Calculated properties

[PBEsol] Co3Ni2Ag [P-6m2], (11-20) surface, 6.4 Å film: work function Φ = 4.5 eV
[HSE06] IrRh₂In₃, (010) slab, about 13 Å thick ({110} on the underlying cubic axes), with Ga for the outermost In: work function Φ = 4.7 eV
[r2SCAN] TaWAu, (100) slab, about 8 Å thick: work function Φ = 4.3 eV
[PBEsol] BaCa₂Mg₂In₂(11-20) slab [R-3m], 7.6 Å film: work function Φ = 3.3 eV
[HSE06] Sc5Ru4Rh [P4/mmm], (110) surface, 9.0 Å film: work function Φ = 3.9 eV
[r2SCAN+D3(BJ)] NbS2 [P-6m2], sheet, 1 layer: work function Φ = 6.2 eV
[PBEsol] Y₃Ni₂CuAl₃, (10-10) slab, about 12 Å thick (on the ordered crystal's own axes), with La for the outermost Y: work function Φ = 2.6 eV
[AM05] Ag₄Zn(1 0 0) slab [C2/m], 9.5 Å film: work function Φ = 3.8 eV
[r2SCAN+SOC] HfZr4Zn [P4/mmm], (110) surface, 6.6 Å film: work function Φ = 4.0 eV
[PBEsol] Co₂Ni₈Zn(1 0 0) slab [C2/m], 18.2 Å film: work function Φ = 4.6 eV
[HSE06] ZrAgAl(0 0 1) slab [Cmcm], 10.8 Å film: work function Φ = 3.8 eV
[r2SCAN] Mg₅Au₃(1 0 0) slab [I4/mcm], 10.6 Å film: work function Φ = 3.9 eV
[r2SCAN] Ti3Pd4 [I4/mmm], (001) surface, 10.2 Å film: work function Φ = 3.4 eV
[vdW-DF2] Fe₂PtNi(1 0 0) slab [I-4m2], 3.7 Å film: work function Φ = 4.3 eV
[r2SCAN] Pt₄Cu₃Sn(1 0 0) slab [I4/mmm], 10.0 Å film: work function Φ = 4.9 eV
[PBEsol] NbIr₄Al₅(1 0 1) slab [P4/mmm], 8.7 Å film: work function Φ = 4.3 eV
[optB86b-vdW] Sc6GeS5 [C2/m], (010) surface, 16.5 Å film: work function Φ = 3.2 eV
[WC] Mg5AgSn4 [P4/mmm], (110) surface, 4.7 Å film: work function Φ = 4.1 eV
[LDA] Y3Pd [Pnma], (100) surface, 7.0 Å film: work function Φ = 2.5 eV
[HSE06] TaMoN₂(11-20) slab [P-3m1], 8.6 Å film: work function Φ = 3.6 eV
[r2SCAN] Co₆Al₅Ge(0 1 0) slab [Cmmm], 18.0 Å film (remark: doubtful): work function Φ = 4.8 eV
[r2SCAN] NiAlNO(1 0 1) slab [P4/nmm], 6.3 Å film: work function Φ = 4.2 eV
[BEEF-vdW] NbRhCoGa(1 1 0) slab [F-43m], 4.3 Å film: work function Φ = 4.5 eV
[r2SCAN] Fe₃Ni(1 0 0) slab [Immm], 8.6 Å film: work function Φ = 4.0 eV